DFT results

Within transition-state theory on r2SCAN+rVV10, the reaction SiH2Cl2(g) → SiH2Cl* + Cl* (dissociative adsorption) at neighbouring atoms of two dimers in one row (bare Ge and bare Ge) on otherwise H-terminated Si(001)-(2×1) (periodic surface cell, 2.36 nm²) (remark: this method missed its lab check on barriers; a barrierless path may exist) is found to have a log10 of the rate constant of crossing the barrier in s⁻¹ (from the adsorbed state, 800 °C) of 11.0 and a log10 of the rate constant of crossing the barrier in s⁻¹ (from the adsorbed state, 1000 °C) of 11.2.
The ligand transfer F* + BCl3 → Cl* + BFCl2, which hands Cl to a top In atom (originally bonded to 3 O and 3 F) on surface-fluorinated bixbyite In2O3(111) (F coverage: 3.4 atoms/nm²) (1.78 nm^2 surface supercell) was studied in transition-state theory on r2SCAN+rVV10 (remark: this method missed its lab check on barriers; a higher saddle may lie on the way; a lower path may exist; the barrier may be largely the molecule's release from another site), where its log10 of the rate constant of crossing the barrier in s⁻¹ (from the adsorbed state, 150 °C) equals -4.1, its log10 of the rate constant of crossing the barrier in s⁻¹ (from the adsorbed state, 250 °C) equals -0.8 and its log10 of the rate constant of crossing the barrier in s⁻¹ (from the adsorbed state, 350 °C) equals 1.5.